DFT results

According to PBEsol, NpNi2Pb2 (I4/mmm) has a magnetization M of 0.0 μB per atom.

At the PBEsol level, Ag₂CrSe₂F (No. 59) (antiferromagnetic order between adjacent (010) planes) shows a magnetization M of 0.0 μB per atom.

According to r2SCAN, SrMnP (No. 129) (under 1.5 GPa) has a magnetization M of 0.7 μB per atom.

At the rev-vdW-DF2 level, SnV₂S₆ (No. 12) (antiferromagnetic order between adjacent (010) planes) shows a magnetization M of 0.0 μB per atom.

According to HSE06, paramontroseite VO₂ (No. 62) (-2.4% (010) biaxial strain, out-of-plane dimension fixed) has a magnetization M of 0.3 μB per atom.

According to vdW-DF-C09, FeHgO (No. 12) (antiferromagnetic order between adjacent (010) planes) has a magnetization M of 0.0 μB per atom.

According to r2SCAN, SrIr₂O₆ (No. 162) (+1.5% strain applied along the [0001] axis) has a magnetization M of 0.2 μB per atom.

At the HSE06 level, L12 Fe₃Ga (No. 221) (-0.75% strain applied along the [111] axis) shows a magnetization M of 2.0 μB per atom.

According to rVV10, C₄H₁₀Br₂CuN₁₀ (No. 2) (under 8 GPa) has a magnetization M of 0.0 μB per atom.

According to r2SCAN, Mg₂Co₂Ga (No. 71) has a magnetization M of 0.3 μB per atom.

At the r2SCAN level, Pd₃NiAu₂ (No. 123) (ferromagnetic configuration) shows a magnetization M of 0.3 μB per atom.

At the PBEsol level, CaFe2Si2 (I4/mmm) (at 2 GPa) shows a magnetization M of 0.3 μB per atom.

At the r2SCAN level, CuCo₂CrO₄ (No. 12) (biaxially strained by +2.4% in the (001) plane) (remark: doubtful: the run may have ended in a false, metastable or unconverged electronic or spin state) shows a magnetization M of 1.0 μB per atom.

At the r2SCAN level, Ca2CuF8 (C2/m) shows a magnetization M of 0.1 μB per atom.

At the WC level, FePd₂Ni (No. 10) (under 4 GPa) shows a magnetization M of 1.1 μB per atom.

At the v2-sregTM level, CoPt₂Pd₂ (No. 139) shows a magnetization M of 0.6 μB per atom.